With r²SCAN, we obtain for Tl2BiInS4 [P2/m] a formation energy of -0.58 eV per atom.
With r²SCAN, we obtain for ZrNb7 [P4/mmm] a formation energy of 0.04 eV per atom.
Calculations on Ca2GeAsN2 [P4mm] with r²SCAN yield a formation energy of -0.74 eV per atom.
Calculations on LaRhSeO6 [P312] with r²SCAN yield a formation energy of -1.70 eV per atom.
With r²SCAN, we obtain for Mo6Mn [R-3] a formation energy of 0.05 eV per atom.
Calculations on MgTeSe [P213] with r2SCAN+rVV10 yield a formation energy of -0.86 eV per atom.
Calculations on CaBiI [Cmcm] with r2SCAN+rVV10 yield a formation energy of -1.16 eV per atom.
With PBEsol, we obtain for Ti3Te [Pm-3m] a formation energy of -0.34 eV per atom.
Calculations on Rb3TaO4 [Cm] with r2SCAN+rVV10 yield a formation energy of -2.43 eV per atom.
With r2SCAN+rVV10, we obtain for Ba2SnTeO6 [Fm-3m] a formation energy of -2.23 eV per atom.
Calculations on CuMo3Te4 [P-1] with r²SCAN yield a formation energy of -0.21 eV per atom.
With PBEsol, we obtain for LaGeAsO6 [P312] a formation energy of -2.19 eV per atom.
With PBEsol, we obtain for NaAlS2 [I4/mcm] a formation energy of -1.19 eV per atom.
With r²SCAN, we obtain for NiBi2Se [R-3m] a formation energy of -0.14 eV per atom.
Calculations on laitakarite (Bi4Se3) [R-3m] with vdW-DF-cx yield a formation energy of -0.27 eV per atom.
With r²SCAN, we obtain for AuBiAs6P8 [Pnma] a formation energy of -0.02 eV per atom.
Calculations on Tl2TiS3 [P21/m] with r²SCAN yield a formation energy of -0.99 eV per atom.
When MgH2 (P42/mnm) is measured, the formation enthalpy is -75.3 kJ/mol (298.15 K). Calculations on α-PbO2-type magnesium dihydride with r²SCAN yield a formation energy of -0.26 eV per atom.
Calculations on La3Mg2In [P-3m1] with r²SCAN yield a formation energy of -0.31 eV per atom.
Calculations on HfZnAl2 [I4/mmm] with r²SCAN yield a formation energy of -0.34 eV per atom.
With r²SCAN, we obtain for TlCu2S2 [I4/mmm] a formation energy of -0.35 eV per atom.
With r²SCAN, we obtain for Th3PdBe2Al3 [P-62m] a formation energy of -0.42 eV per atom.
Calculations on Th3Pt5 [P-62m] with r²SCAN yield a formation energy of -1.32 eV per atom.
Calculations on HfCd [P4/nmm] with r²SCAN yield a formation energy of -0.10 eV per atom.